{"compound": "Pca2₁ HfO2", "system": "(101)-oriented layer strained biaxially by +2%, whole-crystal polarization flip in which oxygen goes through the planes of metal atoms, by way of Pbcm", "method": "DFT-r2SCAN", "remark": "the same calculation in r2SCAN+rVV10 missed its lab check; real films switch at far lower fields", "intrinsic coercive field from the path's steepest slope (forward) [MV/cm]": 20.0, "intrinsic coercive field from the path's steepest slope (backward) [MV/cm]": 19.9}
{"compound": "gas-phase electron-impact dissociative ionization PFBr2 + e⁻ → F⁺ + PBr2 + 2e⁻", "method": "PBE0-D3(BJ)//ωB97X-D3(BJ)", "remark": "not checked against measurements", "thermochemical threshold energy at 0 K [eV]": 22.14}
{"compound": "β-Si3N4(0001) with NH2 and NH coverages of 6.0 and 6.0 nm⁻²", "system": "band of the N-H stretch of hydrogen-bonded NH2 bonded to two Si (the lower in wavenumber of 2 such; one mode per cell) at the reacting site after the step N-H* + MoCl5 → N-MoCl4* + HCl, slab model with a cell area of 1.5 nm²", "method": "r2SCAN+rVV10", "remark": "not checked against measurements; the product may have lower forms", "infrared intensity (per cell, field normal to the surface) [km/mol]": 17}
{"compound": "second transition state in the aqueous cleavage of the Zn-O bond of Zn(OH)(H2O)2-OZn(OH)(H2O)2 (a cluster model of an oxide of In, Ga, Zn or Sn, such as IGZO or ITO) by oxalic acid", "system": "3 further explicit waters, etchant at 1 mol/L, a path on which the metal first binds the new group; at this point: Zn-O forms", "method": "ωB97M-V/SMD//B3LYP-D4", "Zn-O Wiberg bond order (bond to the leaving group)": 0.18, "intrinsic atomic orbital charge on the central Zn [e]": 1.56, "intrinsic atomic orbital charge on the leaving O [e]": -1.09}
{"compound": "a-InGaZnO4", "system": "Zn atom (bonded to 4 O; 3.09 Å from the defect) at interstitial H (charge +1; as a hydroxyl; nearest metals Ga at 2.4 Å, Zn at 2.6 Å, Ga at 2.6 Å, Ga at 3.1 Å and Zn at 3.1 Å)", "method": "LAK on r2SCAN geometries", "remark": "such values missed their lab check; a learned potential made the glass", "quadrupole coupling C_Q of ⁶⁷Zn [MHz]": -18.0}
{"compound": "(2×1)-reconstructed Si(100) carrying one Cl on every dimer atom", "system": "etch step (*Si)2GeCl2 + Cl2(g) → (*Si)GeCl3 + *SiCl (Cl2 breaking the Ge-Si back bond; once the site has reacted with 1 Cl2; Ge in place of the reacting Si atom), in-plane supercell area: 1.18 nm2", "method": "transition-state theory on HSE06-D3(BJ)//r2SCAN+rVV10 with a ωB97M-V cluster correction", "remark": "r2SCAN+rVV10 missed its lab check on barriers; a lower path may exist; includes the strain of a crowded layer", "log10 of the rate of crossing the barrier in s⁻¹ (from the gas at 1 Torr, per free site, 25 °C)": -11.2, "log10 of the rate of crossing the barrier in s⁻¹ (from the gas at 1 Torr, per free site, 250 °C)": -5.5, "log10 of the rate of crossing the barrier in s⁻¹ (from the gas at 1 Torr, per free site, 600 °C)": -2.3, "log10 of the rate constant of crossing the barrier in s⁻¹ (from the adsorbed state, 25 °C)": -4.0, "log10 of the rate constant of crossing the barrier in s⁻¹ (from the adsorbed state, 250 °C)": 2.6}
{"compound": "(0001)-oriented wurtzite-type GaN between Ti(0001) electrodes at zero bias", "system": "8 cation planes thick, hcp Ti strained to fit the film, single domain", "method": "r2SCAN+rVV10", "remark": "not checked against measurements", "lower principal strain of the electrode to fit the film (positive if tensile) [%]": -4.1, "higher principal strain of the electrode to fit the film (positive if tensile) [%]": -4.1}
{"compound": "AlH2(N(CH3)2) adsorbed on Al-terminated θ-CuAl2(001)", "method": "rev-vdW-DF2", "remark": "this method missed its lab check; some starts fell apart, so it may be short-lived", "adsorption energy (negative if bound) [eV]": -2.27, "formation energy (against Al(s), CH4(g), NH3(g) and H2(g)) [eV]": 0.10}
{"compound": "pristine TiN(100)", "system": "reaction [C2H5O]* + MoCl5 → Cl* + [C2H5O]MoCl4 at a full inhibitor layer of ethanol (bound by EtOH → C2H5O* + ½ H2; 6.7 per nm²), 1.78 nm² periodic slab model", "method": "optB88-vdW//r2SCAN+rVV10", "remark": "not checked against measurements; from a constrained structure, not a true saddle", "transition-state energy (relative to the separated reactants) [eV]": 0.62}
{"compound": "Ag", "space_group": "Fm-3m", "system": "intrinsic stacking fault on (111), under 3% tensile strain along the plane's normal, counting the work against that constant stress", "method": "LDA on r2SCAN geometries", "remark": "not checked against measurements", "fault energy [mJ/m²]": 20.5}
{"compound": "the reaction CHNH2* → NH2* + CH* on Ir(111)", "method": "optB88-vdW//rev-vdW-DF2", "remark": "not checked against measurements", "reaction energy (each species adsorbed separately) [eV]": -0.27}
{"compound": "bare (110) face of W", "system": "one impact of a neutral 25 eV Ar atom, incidence ⊥ surface, two top-layer W atoms 1.57 and 1.69 Å off the incident axis, slab T = 0 K, depth from the top host atom (+ below, − above)", "method": "r2SCAN molecular dynamics", "remark": "one trajectory, not a mean", "kinetic energy of the slab (at 35 fs) [eV]": 1.68, "kinetic energy of the slab (at 61.9 fs) [eV]": 13.34, "kinetic energy of the slab (at 78.2 fs) [eV]": 9.26, "kinetic energy of the slab (at 91.7 fs) [eV]": 7.73, "kinetic energy of the slab (at 117.5 fs) [eV]": 7.28, "kinetic energy of the slab (at 130.5 fs) [eV]": 5.69}
{"compound": "splitting of gaseous ZrS⁻ into a neutral zirconium atom and a singly charged sulfur anion", "method": "ωB97M-V//ωB97X-D3(BJ)", "remark": "not checked against measurements; an atom's spin-orbit lowering may be too small", "dissociation energy at 0 K [eV]": 4.73}
{"compound": "gaseous WF2(OH)⁺", "system": "cation of: difluoro(hydroxo)tungsten", "method": "ωB97M-V//ωB97X-D3(BJ)", "remark": "a ground state's spin is unsure; spin-contaminated", "ground-state spin multiplicity": 1}
{"compound": "cubic RuSi (ruthenium monosilicide)", "space_group": "#221", "system": "(110) facet", "method": "rev-vdW-DF2", "remark": "not checked against measurements", "work function [eV]": 5.2}
{"compound": "surface-bound NH3 on the (110) facet of molybdenum", "system": "periodic surface cell of 1.12 square nanometres", "method": "harmonic free energies on optB88-vdW//rev-vdW-DF2", "remark": "rough, and ignores reactions", "equilibrium coverage (200 °C, under 10 Pa of NH3) [per nm²]": 0.0, "equilibrium coverage (300 °C, under 10 Pa of NH3) [per nm²]": 0.0, "equilibrium coverage (400 °C, under 10 Pa of NH3) [per nm²]": 0.0}
{"compound": "unmodified copper (100)", "system": "ordered monolayer of the carboxylic acid C7H6O2 (R-COOH → RCOO* + ½ H2, R = phenyl), 4.51 × 10¹⁴ molecules/cm², 2 per cell", "method": "optB88-vdW on rev-vdW-DF2 geometries", "remark": "not checked against measurements; noisy by about 0.05 eV", "work function of the uncoated surface [eV]": 4.83}
{"compound": "gas-phase dissociative ionization e⁻ + TiMeF → TiMe⁺ + F + 2 e⁻", "method": "ωB97M-V//ωB97X-D3(BJ)", "remark": "not checked against measurements", "thermochemical threshold energy at 0 K [eV]": 12.65}
{"compound": "gas-phase dissociative electron attachment e⁻ + InCl(OMe) → In(OMe)⁻ + Cl", "method": "CCSD(T)//ωB97X-D3(BJ)", "remark": "not checked against measurements", "thermochemical threshold energy at 0 K [eV]": 1.78}
{"compound": "polar AbA BcB configuration of parallel bilayer MoSe2", "system": "in-plane lattice strained -2% along both axes, site letters run upward, cations lowercase and anions uppercase", "method": "HSE06 on r2SCAN+rVV10 geometries", "remark": "not checked against measurements", "calculated band gap [eV]": 1.8}
{"compound": "amorphous 3:1:2 indium-gallium-zinc oxide", "system": "Zn atom (bonded to 4 O; 2.53 Å from the defect) at interstitial H (charge -1; as H on metal; nearest metals Zn at 1.8 Å, In at 1.9 Å, Zn at 2.5 Å, In at 2.7 Å and Ga at 3.3 Å)", "method": "DFT-r2SCAN", "remark": "not checked against measurements; a learned potential made the glass; usually not the lowest form at this charge; includes a lasting rearrangement of the glass; without the cell's charged background, about 0.2 eV higher per unit of positive charge; with the core hole its sign may differ", "initial-state Zn 1s binding-energy shift (relative to its element's mean in the defect-free film) [eV]": -0.05, "initial-state Zn 1s binding-energy shift (relative to the same atom without the defect) [eV]": 0.00}
{"compound": "H-covered GaP(001), 2×2 reconstructed", "system": "reaction Zn(CH3)2(g) + H* → ZnCH3* + CH4(g) (exchange with a surface group; the molecule's C atom bonds to the surface group's H atom, and the rest of the molecule stays on the surface) at a surface P atom, one hydrogen bonded to each dimer, in-plane cell area 1.18 nm²", "method": "RPBE//r2SCAN+rVV10", "remark": "not checked against measurements", "activation barrier (from the adsorbed state) [eV]": 0.90, "transition-state energy (relative to the separated reactants) [eV]": 1.27, "reverse barrier (from the adsorbed products) [eV]": 2.14, "overall barrier (largest rise from any state to a later one, desorption included) [eV]": 1.27}
{"compound": "reaction 6 Al(C2H5)3(g) + Ru(CO)4(g) → RuAl6(s) + 9 C2H4(g) + 9 C2H6(g) + 4 CO(g)", "method": "ωB97M-V with measured sublimation enthalpies and rev-vdW-DF2's formation energy of the solid", "remark": "this method missed its lab check", "reaction enthalpy at 298 K [eV]": -0.21}
{"compound": "amorphous indium-zinc oxide (2:1 In:Zn)", "system": "O atom (bonded to 2 In and 2 Zn; 3.67 Å from the defect) at interstitial H (charge -1; as a hydroxyl; nearest metals Zn at 2.6 Å, In at 2.7 Å, In at 2.8 Å, Zn at 2.9 Å and In at 3.1 Å)", "method": "LAK on r2SCAN geometries", "remark": "such values missed their lab check; a learned potential made the glass; it may ionize in a larger cell; metals trap two of the electrons, and in HSE06 such forms are almost never as stable as charge +1", "quadrupole coupling C_Q of ¹⁷O [MHz]": -2.76}